crystal; space group; theory; computed E_gap [eV]
In3AlN2As2; C2; r²SCAN; 0.19